DFT results

Calculations on a vanadium vacancy (Vac_V) in monoclinic LaVO₄ with r2SCAN with HSE06 band edges yield a zero phonon line (hole capture at charge -2) of 2.77 eV and a relaxation energy (hole capture at charge -2) of 2.27 eV. Calculations on a (101)-oriented surface of strontium bismuth oxide (Sr₂Bi₂O₅) (P2₁/m) (outermost layer Bi, subsurface O (out of SrO), 2 O, Bi, Sr (out of SrO), Sr and 2 O) with DFT (r2SCAN) yield a surface energy of 0.4 J/m². Calculations on the (10-11) surface of Sr3ZnPtO6 (R-3c) (ending in Sr over O, from the bulk band edges) with hybrid DFT (HSE06) yield an electron affinity of 0.3 eV. Calculations on O vacancy in Pb2ZrTiO6 (R3m) (site 9b at 0.17 0.83 0.29) with hybrid DFT (HSE06) (remark: further charges may be stable) yield a transition level above valence band (+2/0) of 2.82 eV and a transition level below conduction band (+2/0) of 1.09 eV. Calculations on Pr on the Mg site (Pr_Mg) in magnesium telluride (MgTe) (F4̄3m) with r2SCAN+rVV10 with HSE06 band edges (remark: further charges may be stable) yield an emission width at 300 K (hole capture at charge 0) of 0.25 eV. Calculations on the (011) surface of La3Cu2Sn2 (Immm) (ending in half a plane of La over Sn) with DFT (r2SCAN) yield an outer atoms move out from slab middle (La) of -0.45 Å. Calculations on a (100)-oriented surface of β-Au₂Al (outermost layer half a plane of Au, subsurface half a plane of Au and Au) with DFT (r2SCAN) yield a surface energy of 1.2 J/m². Calculations on a neutral O vacancy in YNiO3 (Pnma) (site 8d at 0.2 0.55 0.7, O-rich) with r2SCAN+U yield a formation energy of 2.2 eV. Calculations on a (013)-oriented surface of calcium aluminum silicide (Ca₃Al₂Si₂) (Immm) (outermost layer Ca, subsurface Al) with DFT (r2SCAN) yield a work function of 2.6 eV. When Si (Fd-3m) is measured, the defect level above the valence band is 0.35 eV (for Au, donor), the defect level below the conduction band is 0.76 eV (for Au, donor), the defect level above the valence band is 0.58 eV (for Au, 300 K, acceptor) and the defect level below the conduction band is 0.55 eV (for Au, acceptor). With r2SCAN with HSE06 band edges, we obtain for Au on Si's site in diamond cubic Si (Fd-3m) a transition level above valence band (+1/0) of 0.45 eV, a transition level below conduction band (+1/0) of 0.70 eV, a transition level above valence band (0/-1) of 0.80 eV and a transition level below conduction band (0/-1) of 0.34 eV. With hybrid DFT (HSE06), we obtain for Cu on the Be site (Cu_Be) in alpha-BeI₂ a transition level above valence band (0/-1) of 1.37 eV and a transition level below conduction band (0/-1) of 3.41 eV. Calculations on W on the B site (W_B) in h-BN with DD-RSH-CAM yield a zero phonon line (hole capture at charge 0) of 3.83 eV, a relaxation energy (hole capture at charge 0) of 0.83 eV, a mean phonon energy (hole capture at charge 0) of 101 meV, a lower bound on the Huang Rhys factor (hole capture at charge 0) of 8.2, a classical barrier to nonradiative capture (hole capture at charge 0) of 2.72 eV and an emission peak if radiative (hole capture at charge 0) of 3.00 eV. With hybrid DFT (HSE06), we obtain for Co on the Sr site (Co_Sr) in Sr₄SeS₃ (C2/m) (Wyckoff 4i, at 0.37 0 0.13 in direct coordinates) a transition level above valence band (+3/0) of 0.19 eV, a transition level below conduction band (+3/0) of 3.08 eV, a transition level above valence band (0/-1) of 2.23 eV and a transition level below conduction band (0/-1) of 1.04 eV. With r2SCAN+rVV10, we obtain for platinum bromide (PtBr) (R3̄m) a layer electron affinity of 4.21 eV, a layer thickness between outermost nuclei of 4.39 Å, a layer strain when freed of -0.3 %, a layer spacing in the crystal of 7.45 Å and a shortest contact between layers of 3.75 Å. Calculations on a Ca-on-Co antisite defect (Ca_Co) in calcium cobalt oxide (CaCo₂O₄) (Pnma) (Wyckoff position 4c at (0.06, 0.25, 0.39)) with hybrid DFT (HSE06) (remark: further charges may be stable) yield a transition level above valence band (0/-1) of 0.78 eV and a transition level below conduction band (0/-1) of 2.78 eV. Calculations on interstitial H in Bi2MgO5 (Pbca) (in equilibrium with the phases into which the crystal would decompose) with r2SCAN with HSE06 band edges (remark: further charges may be stable) yield a formation energy with Fermi level at valence band top (charge +1) of -0.94 eV and a formation energy with Fermi level at valence band top (charge -1) of 2.52 eV. Calculations on a (100)-oriented surface of vysotskite (PdS) (P4₂/m) (outermost layer 2 S, subsurface 3 Pd, from the bulk band edges) with DFT (r2SCAN) yield an ionization energy of 5.2 eV. Calculations on the (10-12) surface of RbPbIO6 (P6322) (ending in O over O and 2 O) with DFT (r2SCAN) yield a surface energy of 0.6 J/m². With DFT (r2SCAN), we obtain for a (100)-oriented surface of G-phase MnAl₁₂ (outermost layer 4 Al, subsurface MnAl₄) a work function of 4.0 eV. Calculations on a (001)-oriented surface of molybdenum telluride (MoTe₂) (Cmce) (outermost layer Te, subsurface Mo, pattern: 1 of 2 that end so) with r2SCAN+rVV10 yield an outer atoms move out from slab middle (Te) of 0.00 Å. With r2SCAN with HSE06 band edges, we obtain for H in an interstitial position (Hᵢ) in strontium tin vanadium oxide (SrSnV₂O₈) (C2/c) (at the allowed chemical potentials that minimize its formation energy) a formation energy with Fermi level in mid gap of -0.06 eV. With DFT (r2SCAN), we obtain for a (011̄)-oriented surface of In₂O(PO₄) (P1̄) (outermost layer O, subsurface O, from the bulk band edges) an ionization energy of 6.9 eV. With DFT (r2SCAN), we obtain for a (001)-oriented surface of dyscrasite (Ag₃Sb) (Pmm2) (outermost layer Sb, subsurface Ag) a work function of 4.4 eV. Calculations on a neutral O vacancy (V_O) in α-Na₂UO₄ (Wyckoff site 4h, x = 0.15, y = 0.82, z = 0.5, oxygen-rich growth) with DFT (r2SCAN) yield a unrelaxed formation energy of 4.88 eV and a change of net moment of 2 μB. With r2SCAN+rVV10, we obtain for a (010)-oriented surface of Hg₄Te₃Se (Pmn2₁) (outermost layer Hg, subsurface HgTeSe) a surface energy of 0.2 J/m². Calculations on Pr on Na's site in RbNa2BO3 (Pmmn) with r2SCAN with HSE06 band edges (remark: further charges may be stable) yield a zero phonon line (hole capture at charge +1) of 3.56 eV, a relaxation energy (hole capture at charge +1) of 1.07 eV, a mean phonon energy (hole capture at charge +1) of 57 meV, a lower bound on the Huang Rhys factor (hole capture at charge +1) of 18.7, a classical barrier to nonradiative capture (hole capture at charge +1) of 1.45 eV and an emission peak if radiative (hole capture at charge +1) of 2.49 eV. Calculations on a vacancy–H defect pair (V_La–Hᵢ) in hexagonal La₂O₃ with hybrid DFT (HSE06) (remark: the host may rearrange around v_La–H_i(0); the host may rearrange around v_La(-1)) yield a binding energy (positive if they attract) (v_La(-1) + H_i(+1) → v_La–H_i(0)) of 1.18 eV. With DFT (r2SCAN), we obtain for the (101) surface of YFe4Al8 (I4/mmm) (ending in Al over Fe2Al2) a work function of 4.3 eV. Calculations on a (0001)-oriented surface of Hf-Nb-Al compound Hf₃NbAl₈ (R3m) (outermost layer Hf, subsurface Al and Nb) with DFT (r2SCAN) yield a work function of 3.6 eV. Calculations on a neutral Y vacancy (V_Y) in B2 YCd (Y-rich growth conditions) with DFT (r2SCAN) yield a formation energy of 2.0 eV. Calculations on N on Se's site in GaSe2 (P1) (site 1a at 0.5 0.89 0.24) with hybrid DFT (HSE06) yield a transition level above valence band (0/-1) of 0.41 eV and a transition level below conduction band (0/-1) of 1.19 eV. Calculations on the (111) surface of PuIn3 (Pm-3m) (ending in PuIn3 over PuIn3) with DFT (r2SCAN) yield an outer atoms move out from slab middle (In) of 0.04 Å and an outer atoms move out from slab middle (Pu) of 0.02 Å.